DFT results

- PtCo₂Ni (P3m1, no. 156), [11̄00] axis strained uniaxially by -0.8%: DFT-PBEsol mean transverse strain 0.233 %
- NaLaTi₂O₆ (I4̄2m, no. 121), [001] axis strained uniaxially by -0.75%: DFT-PBEsol mean transverse strain 0.227 %
- wurtzite GaAs, [112̄0] axis strained uniaxially by -2.25%: DFT (LDA) mean transverse strain 0.519 %
- LaCuOS (P4/nmm, no. 129), [110] axis strained uniaxially by +1.5%: DFT-PBEsol mean transverse strain -0.499 %
- InGa₂Al₃N₆ (P3m1, no. 156), [0001] axis strained uniaxially by -2%: DFT-PBEsol mean transverse strain 0.483 %
- Fe₇O₈ (R3̄m, no. 166), [0001] axis strained uniaxially by -4.5%: DFT-PBEsol mean transverse strain 1.867 %
- Hf2TiNb3N6 (P3m1), +3% uniaxial strain along [11-20]: DFT (LDA) mean transverse strain -0.927 %
- wurtzite CdSe (P6₃mc, no. 186), [0001] axis strained uniaxially by +2%: DFT-PBEsol mean transverse strain -0.624 %
- InGaScAlO₆ (R3, no. 146), [0001] axis strained uniaxially by +1%: DFT-PBEsol mean transverse strain -0.240 %
- HfTiSn2O8 (P3m1), +1% uniaxial strain along [0001]: DFT-PBE mean transverse strain -0.396 %
- Zr₄Al₃C₆ (P6₃/mmc, no. 194), [0001] axis strained uniaxially by +1.5%: DFT-r2SCAN mean transverse strain -0.251 %
- IrCo₂ (P3m1, no. 156), [11̄00] axis strained uniaxially by -1%: DFT-PBE mean transverse strain 0.269 %
- TaSiC₂ (P6₃mc, no. 186), [11̄00] axis strained uniaxially by -0.75%: DFT-PBEsol mean transverse strain 0.173 %
- CdHgSeTe (R3m, no. 160), [0001] axis strained uniaxially by -0.5%: DFT-PBEsol mean transverse strain 0.158 %
- ScGaN₂ (R3̄m, no. 166), [0001] axis strained uniaxially by -0.75%: DFT-PBE mean transverse strain 0.133 %
- 1T-SnSe₂, [0001] axis strained uniaxially by -1.5%: PBE+D3(BJ) mean transverse strain 0.227 %
- Cr2Fe2C (P4/mmm), +1% uniaxial strain along [001]: DFT-PBE (remark: doubtful) mean transverse strain -0.137 %
- SrPtAs (P6₃/mmc, no. 194), [11̄00] axis strained uniaxially by -3.6%: DFT-PBE mean transverse strain 1.367 %
- Ba₂ZrTiO₆ (P4/mmm, no. 123), [001] axis strained uniaxially by +0.8%: DFT-PBE mean transverse strain -0.190 %
- Sn₂S₂SeTe (P3m1, no. 156), [0001] axis strained uniaxially by -1.5%: PBE+D3(BJ) mean transverse strain 0.206 %
- Ga2AlPAs2 (P3m1), -2.4% uniaxial strain along [0001]: DFT-PBE mean transverse strain 0.466 %
- Li₂TaNbO₆ (R3̄, no. 148), [0001] axis strained uniaxially by +0.8%: DFT (LDA) mean transverse strain -0.255 %
- In₃GaTe₄ (I422, no. 97), [001] axis strained uniaxially by -2.4%: DFT-PBEsol mean transverse strain 0.732 %
- SrCaO₂ (R3̄m, no. 166), [0001] axis strained uniaxially by -2.4%: DFT-PBE mean transverse strain 0.584 %